Simulation summary

1. monoclinic hafnium dioxide, N(i), overall spin moment 1 μB when the defect charge is +2, 0 μB when it is +1: HISS total mass-weighted distortion ΔQ (+2/+1) 3.60 amu^½ Å, maximum atomic displacement between charge states +2 and +1 0.43 Å
2. beta-trisilicon tetranitride, V(N)–Ge(Si) pair, N site type: 3 × Si at mean 1.73 Å, spin polarization 1 μB at q = 0 and 0 μB at q = -1, metastable minimum used for q = -1: DFT (r2SCAN) total mass-weighted distortion ΔQ (0/-1) 2.46 amu^½ Å, maximum atomic displacement between charge states 0 and -1 0.24 Å
3. α-quartz SiO2 (P3221), B on Si's site next to a vacancy of O, net spin 1 μB at charge 0 and 0 μB at charge -1: HISS (remark: the pair isn't bound at some charges) total mass-weighted distortion ΔQ (0/-1) 7.69 amu^½ Å, maximum atomic displacement between charge states 0 and -1 0.95 Å
4. diamond cubic elemental silicon (No. 227), Cd(i), μ_tot(q = +1) = 1 μB, μ_tot(q = 0) = 0 μB, q = +1 in a metastable atomic configuration: hybrid DFT (HSE06) (remark: one charge is never the lowest (negative U)) total mass-weighted distortion ΔQ (+1/0) 14.63 amu^½ Å, maximum atomic displacement between charge states +1 and 0 1.33 Å
5. 4H-carborundum, V(Si)–O(C) pair, on a hexagonal C lattice site and a quasi-cubic Si lattice site, total spin moment 2 μB in the 0 charge state and 1 μB in the -1 charge state: HISS total mass-weighted distortion ΔQ (0/-1) 0.77 amu^½ Å, maximum atomic displacement between charge states 0 and -1 0.07 Å